Crystal	Symmetry	Case	Theory	Result
Hf4FeCu3	No. 47	biaxial ε_∥ = +1.6%, (001) plane	DFT-PBEsol	mean density of states in a window of roughly ±0.2 eV centred on E_F 1.022 states/eV per atom; strain energy per atom 5.645 meV atom⁻¹; half-trace of the in-plane stress tensor (compression negative) 3.559 GPa
Ti5Pt4Au	P4/mmm	-	DFT-HSE06	mean density of states in a window of roughly ±0.2 eV centred on E_F 0.793 states/eV per atom
Hf4Zr2InBi2	No. 38	-	DFT-PBEsol	mean density of states in a window of roughly ±0.2 eV centred on E_F 0.379 states/eV per atom; shear modulus (VRH average) 44.62 GPa; E_VRH 118.3 GPa; Hill-averaged Poisson ratio 0.326; longitudinal sound speed in the polycrystalline material 3.842 km/s; polycrystalline transverse sound velocity 1.951 km/s
Ti3GaC	Pm-3m	+3% biaxial strain in the (001) plane	HSEsol+SOC	mean density of states in a window of roughly ±0.2 eV centred on E_F 0.484 states/eV per atom; strain energy per atom 30.74 meV atom⁻¹; half-trace of the in-plane stress tensor (compression negative) 11.12 GPa